Computed values

Ge2Se3 in R-3m was studied in r2SCAN+rVV10, where its L* equals 69, its color coordinate a* equals 1, its CIELAB b* equals -1 and its chroma C* equals 2.

Within DFT (r2SCAN), YAg3Al in P21/m is found to have a L* of 82, a color coordinate a* of 2, a CIELAB b* of 9 and a chroma C* of 9.

intermetallic Mg6ZnBi in Amm2, #38 was studied in DFT (r2SCAN), where its L* equals 92, its color coordinate a* equals -2, its CIELAB b* equals -1 and its chroma C* equals 2.

Within DFT (r2SCAN), the hafnium gold carbide Hf3AuC in Pm-3m, #221 is found to have a L* of 73, a color coordinate a* of -3, a CIELAB b* of -9 and a chroma C* of 10.

Within DFT (r2SCAN), intermetallic Sc3Mg4Al in Immm, #71 is found to have a L* of 85, a color coordinate a* of -2, a CIELAB b* of 7 and a chroma C* of 7.

intermetallic HfRhPdPt in Pmmm, #47 was studied in DFT (r2SCAN), where its L* equals 78, its color coordinate a* equals 1, its CIELAB b* equals -5 and its chroma C* equals 5.

Within DFT (r2SCAN), CaYCu2 in Fm-3m is found to have a L* of 71, a color coordinate a* of -4, a CIELAB b* of 10 and a chroma C* of 11.

intermetallic Sr2ZrPt4Ga3 in P-4m2, #115 was studied in DFT (r2SCAN), where its L* equals 76, its color coordinate a* equals 2, its CIELAB b* equals 1 and its chroma C* equals 2.

RuIrPd2 in R3m was studied in DFT (r2SCAN), where its L* equals 87, its color coordinate a* equals 0.00, its CIELAB b* equals 1 and its chroma C* equals 1.

intermetallic Zr2Rh2Ga3 in C2/m, #12 was studied in DFT (r2SCAN), where its L* equals 75, its color coordinate a* equals 3, its CIELAB b* equals 3 and its chroma C* equals 4.

quadruple perovskite Mn4Cu3YbO12 was studied in r2SCAN+U, where its L* equals 57, its color coordinate a* equals 4, its CIELAB b* equals -3 and its chroma C* equals 5.

Mg3Ag12Zn in P4/mmm was studied in DFT (r2SCAN), where its L* equals 95, its color coordinate a* equals -1, its CIELAB b* equals 27 and its chroma C* equals 27.

intermetallic Hf3Zn2 in P4/mmm, #123 was studied in DFT (r2SCAN), where its L* equals 78, its color coordinate a* equals 0.00, its CIELAB b* equals -1 and its chroma C* equals 1.

Within DFT (r2SCAN), Y5TiP6 in C2/m is found to have a L* of 69, a color coordinate a* of 1, a CIELAB b* of 1 and a chroma C* of 1.

Within DFT (r2SCAN), the scandium ruthenium antimonide Sc6Ru5Sb in Immm, #71 is found to have a L* of 73, a color coordinate a* of 2, a CIELAB b* of 3 and a chroma C* of 3.

Within DFT (r2SCAN), intermetallic La2NiPd3Ga2 in P3m1, #156 is found to have a L* of 75, a color coordinate a* of -1, a CIELAB b* of 6 and a chroma C* of 6.

intermetallic MgGa4Al3 in Pmma, #51 was studied in DFT (r2SCAN), where its L* equals 97, its color coordinate a* equals 0.00, its CIELAB b* equals 0.00 and its chroma C* equals 0.00.

SmB2C2 in P4/mbm, #127 was studied in DFT (r2SCAN), where its L* equals 56, its color coordinate a* equals 10, its CIELAB b* equals 4 and its chroma C* equals 11.

Within DFT (r2SCAN), intermetallic Ti2Au6In in C2/m, #12 is found to have a L* of 79, a color coordinate a* of -1, a CIELAB b* of 2 and a chroma C* of 2.

HfZr2N in Immm was studied in DFT (r2SCAN), where its L* equals 78, its color coordinate a* equals 1, its CIELAB b* equals 4 and its chroma C* equals 4.

Within r2SCAN+rVV10, Ag5TeSe2 in I4/mmm, #139 is found to have a L* of 63, a color coordinate a* of 6, a CIELAB b* of -4 and a chroma C* of 7.

intermetallic Hf2Ni6Ga in P-3m1, #164 was studied in DFT (r2SCAN), where its L* equals 82, its color coordinate a* equals -1, its CIELAB b* equals 4 and its chroma C* equals 4.

Within DFT (r2SCAN), the zirconium indium carbide Zr4InC3 in P6_3/mmc, #194 is found to have a L* of 75, a color coordinate a* of 0.00, a CIELAB b* of 5 and a chroma C* of 5.

Within DFT (r2SCAN), the yttrium zinc selenide Y2ZnSe in R-3m, #166 is found to have a L* of 71, a color coordinate a* of 1, a CIELAB b* of 10 and a chroma C* of 10.